Within DFT-HSE06, the (110) surface of Sc4Te4Se [C2/m] (15.1 Å film) is found to have a mean density of states in a window of roughly ±0.2 eV centred on E_F of 0.362 states/eV per atom.

A (10-10) film of MgSc3In2 (about 9 Å thick ({211} on the underlying cubic axes)) was studied in HSEsol, where its work function Φ equals 3.71 eV.

Within DFT-r2SCAN, a neutral La interstitial in LaNi4Cu [P-6m2] (36-atom cell) is found to have a maximum displacement of a host atom from its unrelaxed position of 0.640 Å.

Within DFT-r2SCAN, I substituting for Te (next to 3 Ge and 3 Sc) in a sheet of ScGeTe3 (1 in 12) is found to have an a of 4.020 Å, a lattice parameter b of 7.328 Å, a vertical distance between the top and bottom atoms of 7.225 Å, a ⟨d_NN⟩ (dopant site, 6-fold coordination) of 3.202 Å and a relative variation of the area per atom of 1.493 %.